DFT results

(CH3)3CNH2 on the Ru(0001) surface at a 2,4-dimethylpentadienyl precoverage of 1.3 nm⁻², 1.59 nm² cell, dmpd: 2,4-dimethylpentadienyl; rev-vdW-DF2; adsorbate net charge from Bader charge analysis: 0.06 e; adsorption-induced work function shift Δφ: -0.45 eV; largest harmonic frequency of the adsorbed species: 3330 cm⁻¹
EtSH adsorbed on hydroxylated monoclinic ZrO2(-111), with 2.3 terminal OH, 2.3 bridging OH and 2.3 H2O per nm², undissociated, 0.75 molecules/nm²; r2SCAN+rVV10; Q_Bader(adsorbate), net: 0.07 e; vacuum-level change caused by the adsorbate: -0.34 eV
I adatom on Si-terminated tetragonal MoSi2(112) at an I precoverage of 6.5 nm⁻², surface cell area 1.24 nm²; rev-vdW-DF2 (remark: the surface itself rearranges; the layer rearranges into a higher form than its reference, and a lower one may exist; the layer has a lower arrangement that the search missed); adsorbate net charge from Bader charge analysis: -0.30 e; adsorption-induced work function shift Δφ: -0.20 eV; largest harmonic frequency of the adsorbed species: 136 cm⁻¹
MoCl5 on aminated monoclinic-phase HfO2(001), 3.8 μ₂-NH2 and 3.8 μ₂-OH per nm², undissociated, 0.95 molecules/nm²; r2SCAN+rVV10 (remark: partly dissociated, with a bond stretched by over 18%; the surface is metastable, as it has a lower form); Q_Bader(adsorbate), net: -0.40 e; vacuum-level change caused by the adsorbate: 1.51 eV; unsigned net spin moment of the adsorbate by Hirshfeld population analysis: 0.94 Bohr magnetons
atomic N adsorbed on Ir(111) precovered with 3.9 N per nm², 1.03 nm² cell; rev-vdW-DF2; adsorbate net charge from Bader charge analysis: -0.70 e; adsorption-induced work function shift Δφ: 0.12 eV; largest harmonic frequency of the adsorbed species: 582 cm⁻¹
CO adsorbed on Ni-terminated δ-Ni2Si(100) (axes b < a < c) precovered with 5.7 CO per nm², surface cell area 1.05 nm²; rev-vdW-DF2; adsorbate net charge from Bader charge analysis: -0.16 e; adsorption-induced work function shift Δφ: 0.03 eV; largest harmonic frequency of the adsorbed species: 2014 cm⁻¹
SiF adsorbed on Si-terminated NbSi2(10-12) precovered with 13.7 Si per nm², 1.53 nm² cell; rev-vdW-DF2 (remark: the surface itself rearranges; the layer has a lower arrangement that the search missed); adsorbate net charge from Bader charge analysis: 0.04 e; adsorption-induced work function shift Δφ: 0.14 eV; largest harmonic frequency of the adsorbed species: 805 cm⁻¹
SiH3Cl adsorbed on Si-terminated tetragonal WSi2(112) precovered with 8.0 Cl per nm², 1.24 nm² cell; rev-vdW-DF2 (remark: the surface itself rearranges; the layer has a lower arrangement that the search missed; may include a further rebuilding of the surface); adsorbate net charge from Bader charge analysis: 0.00 e; adsorption-induced work function shift Δφ: -0.18 eV; largest harmonic frequency of the adsorbed species: 2194 cm⁻¹
Al(CH3)2 adsorbed on Al/Sc-terminated Al3Sc(111) precovered with 2.5 (MeCp) per nm², surface cell area 2.03 nm²; rev-vdW-DF2 (remark: the surface itself rearranges; may include a further rebuilding of the surface); adsorbate net charge from Bader charge analysis: -0.23 e; adsorption-induced work function shift Δφ: -0.01 eV; largest harmonic frequency of the adsorbed species: 3007 cm⁻¹
atomic O adsorbed on Si-terminated Mo3Si(110) precovered with 3.0 CO per nm², 1.35 nm² cell; rev-vdW-DF2; adsorbate net charge from Bader charge analysis: -1.35 e; adsorption-induced work function shift Δφ: 0.08 eV; largest harmonic frequency of the adsorbed species: 606 cm⁻¹
AsH3 precursor or reactant on an unpassivated β-Si3N4(0001) surface, undissociated, 0.67 molecules/nm²; r2SCAN+rVV10 (remark: the surface is metastable, as it has a lower form; at best metastable, as a reacted form is lower in r2SCAN+rVV10); Q_Bader(adsorbate), net: 0.11 e; vacuum-level change caused by the adsorbate: -0.66 eV
NH2 on Mo(321) with 12.6 preadsorbed NH per nm², surface cell area 1.11 nm²; rev-vdW-DF2; adsorbate net charge from Bader charge analysis: -0.49 e; adsorption-induced work function shift Δφ: -0.18 eV; largest harmonic frequency of the adsorbed species: 3439 cm⁻¹
XeF2 adsorbed on bare bixbyite-structured In2O3(111), undissociated, 0.56 molecules/nm²; r2SCAN+rVV10 (remark: at best metastable, as a reacted form is lower in r2SCAN+rVV10); Q_Bader(adsorbate), net: -0.03 e; vacuum-level change caused by the adsorbate: -0.18 eV
CH4 adsorbed on Al/Ir-terminated IrAl(110) precovered with 7.8 CH3 per nm², 1.02 nm² cell; rev-vdW-DF2; adsorbate net charge from Bader charge analysis: 0.00 e; adsorption-induced work function shift Δφ: -0.01 eV; largest harmonic frequency of the adsorbed species: 3060 cm⁻¹